Simulation summary

formula; symmetry; method; electronic density of states near the Fermi level (within about 0.4 eV) [states/eV per atom]
Ca3O7Re2; I4/mmm, no. 139; OFR2; 0.398
Ag2LiPt9; P-3m1, no. 164; DFT (PBEsol); 0.784